Simulation summary

Rh2GaSe4 (No. 227) by r2SCAN => wavelength at the reflectance minimum 610 nm, reflectance R(λ_dip) 38 %
InZn2Au2Sr (No. 164) by r2SCAN => wavelength at the reflectance minimum 460 nm, reflectance R(λ_dip) 63 %
AsP2 (No. 12) by r2SCAN+rVV10 => wavelength at the reflectance minimum 750 nm, reflectance R(λ_dip) 30 %
InAg2MgBa (No. 119) by r2SCAN => wavelength at the reflectance minimum 450 nm, reflectance R(λ_dip) 54 %
Co2FeAl (Fm-3m) by r2SCAN => wavelength at the reflectance minimum 430 nm, reflectance R(λ_dip) 52 %
Ga12NiDy4 (No. 229) by r2SCAN => wavelength at the reflectance minimum 700 nm, reflectance R(λ_dip) 62 %
AuMn5S8 (No. 216) by r2SCAN => wavelength at the reflectance minimum 550 nm, reflectance R(λ_dip) 30 %
Mg4IrAg2 (R-3m) by r2SCAN => wavelength at the reflectance minimum 720 nm, reflectance R(λ_dip) 56 %
Sn4Ga3PdBa2 (No. 115) by r2SCAN => wavelength at the reflectance minimum 540 nm, reflectance R(λ_dip) 53 %
ZnMo5Ta6 (No. 71) by r2SCAN => wavelength at the reflectance minimum 400 nm, reflectance R(λ_dip) 51 %
Al14Co3Y2 (No. 194) by r2SCAN => wavelength at the reflectance minimum 400 nm, reflectance R(λ_dip) 55 %
In4Au2CaSr (No. 38) by r2SCAN => wavelength at the reflectance minimum 660 nm, reflectance R(λ_dip) 56 %
Sn2CuCa (No. 63) by r2SCAN => wavelength at the reflectance minimum 470 nm, reflectance R(λ_dip) 49 %
Pd2V2C (No. 166) by r2SCAN => wavelength at the reflectance minimum 720 nm, reflectance R(λ_dip) 54 %
CuPdBaP2 (No. 119) by r2SCAN => wavelength at the reflectance minimum 580 nm, reflectance R(λ_dip) 40 %
Sn2CuAgTe4 (No. 42) by r2SCAN+rVV10 => wavelength at the reflectance minimum 550 nm, reflectance R(λ_dip) 34 %
Ni9Ti2Hf (No. 123) by r2SCAN => wavelength at the reflectance minimum 510 nm, reflectance R(λ_dip) 62 %
NbLaPO (No. 129) by r2SCAN => wavelength at the reflectance minimum 740 nm, reflectance R(λ_dip) 31 %
Sr4S3 (No. 166) by r2SCAN+rVV10 => wavelength at the reflectance minimum 460 nm, reflectance R(λ_dip) 8 %
ordered Sn0.2Ge0.8Se (No. 12) by r2SCAN => wavelength at the reflectance minimum 420 nm, reflectance R(λ_dip) 67 %
Zr2ScN3 (No. 71) by r2SCAN => wavelength at the reflectance minimum 420 nm, reflectance R(λ_dip) 7 %
Al6Cu2Pt (No. 71) by r2SCAN => wavelength at the reflectance minimum 510 nm, reflectance R(λ_dip) 26 %
Ru4Nb3Sc (No. 47) by r2SCAN => wavelength at the reflectance minimum 750 nm, reflectance R(λ_dip) 52 %
Rb2PtI5 (Cmmm) by r2SCAN+rVV10 => wavelength at the reflectance minimum 430 nm, reflectance R(λ_dip) 9 %
Ga2ZnSr2 (No. 12) by r2SCAN => wavelength at the reflectance minimum 420 nm, reflectance R(λ_dip) 48 %
KNa2Hg4 (I4/mmm) by r2SCAN => wavelength at the reflectance minimum 530 nm, reflectance R(λ_dip) 13 %
NiMg4 (No. 87) by r2SCAN => wavelength at the reflectance minimum 700 nm, reflectance R(λ_dip) 65 %
Ru3Tb2Si5 (No. 72) by r2SCAN => wavelength at the reflectance minimum 410 nm, reflectance R(λ_dip) 40 %
Al6CuPdBa2 (No. 166) by r2SCAN => wavelength at the reflectance minimum 650 nm, reflectance R(λ_dip) 54 %
In5RuHf (No. 123) by r2SCAN => wavelength at the reflectance minimum 500 nm, reflectance R(λ_dip) 46 %
RhY3B7 (No. 63) by r2SCAN => wavelength at the reflectance minimum 410 nm, reflectance R(λ_dip) 38 %
SnTeSe4 (No. 10) by r2SCAN+rVV10 => wavelength at the reflectance minimum 710 nm, reflectance R(λ_dip) 39 %